First-principles data

compound	symmetry	case	theory	remark	result
In at the P site of monolayer black phosphorus (free-standing)	-	-	dielectric-dependent range-separated hybrid r²SCAN	such values missed their lab check	transition level above valence band (0/-1) 1.79 eV; transition level below conduction band (0/-1) 0.36 eV; transition level relative to the vacuum level (0/-1) -3.97 eV
cubic CaF2	-	Au interstitial (Au_i), under the most favourable growth conditions for the dopant, Δμ_Au = 0 eV relative to the elemental phase	r²SCAN with HSE06 band edges	a lower state may be missing; the guest may have taken a host atom's site; an unsure finite-size correction; not checked against measurements	formation energy with Fermi level at valence band top (charge +3) -3.41 eV
breaking of the silicon–silicon bond in SiF3-Si(SiH3)2GeH3 (a molecular model of SiGe) by the F⁻ ion in water	-	3 additional explicit waters, etchant concentration 1 mol/L, associative mechanism, alternative to the lowest-energy path located	r²SCAN-D4/SMD//B3LYP-D4	this method missed its lab check; rough, as a constrained structure stands in for a saddle	Gibbs energy barrier at 25 °C (largest rise from the reactants or any minimum reached first) 38.3 kJ/mol
amorphous ternary oxide containing indium and gallium in a mole ratio of 2 to 1	-	O atom (of a hydroxyl; neighbours Ga at 1.90 Å (which has 5 O), In at 2.08 Å (5 O); H at 0.987 Å; 0.99 Å from the defect) at interstitial H (charge +1; as a hydroxyl; nearest metals Ga at 2.5 Å, In at 2.7 Å, In at 2.8 Å, Ga at 3.1 Å and In at 3.1 Å), spectral broadening 1 eV, measured ZnO peak used as the energy calibration standard	LAK with a full core hole on r²SCAN geometries	not checked against measurements; a learned potential made the glass; includes a lasting rearrangement of the glass	peak cross-section of the O K-edge absorption (1st of 2 peaks) 1.14 Mb; peak cross-section of the O K-edge absorption (2nd of 2 peaks) 1.25 Mb
zinc-blende GaP	F-43m	N on P's site next to O on P's site, charge 0, spin 1/2, about Cs symmetry, nucleus: Ga with 1 N at 2.05 Å and 2 P at 2.43 Å, with the most spin	r²SCAN on HSE06 geometries	-	net spin on the atom (in its Voronoi cell) 0.410 electrons
V2AlC	P63/mmc	Ti migration by the interstitial mechanism	PBEsol on r²SCAN geometries	not checked against measurements	migration barrier (within the (001) plane) 1.17 eV; upper bound on the migration barrier (in all three dimensions) 3.99 eV; solution energy at the highest saddle (against bulk Ti) 4.89 eV; energy of the true interstitial above the lowest form, where it takes a host atom's site 0.67 eV; migration barrier as a true interstitial, never resting on a host atom's site 0.71 eV
Langmuir–Hinshelwood step MoI4* + Si* → MoI3* + SiI* on Si-precovered (8.9 Si per nm²), Si-terminated Mo3Si(110)	-	slab area 1.35 × 10⁻¹⁴ cm² per cell	RPBE//rev-vdW-DF2	-	activation barrier from the separately adsorbed reactants 0.53 eV
amorphous SiO2 with 4.1 OH/nm²	-	band of the umbrella of CH3 bonded to Si (2 modes per cell) at the reacting site after the step O-H* + SiMe3(OMe) → O-SiMe2(OMe)* + CH4, computational cell 1.5 nm² in area	rev-vdW-DF2	such values missed their lab check in r2SCAN+rVV10; one small patch, and a learned potential made the glass; the product may have lower forms	harmonic wavenumber (intensity-weighted mean) 1253 cm-1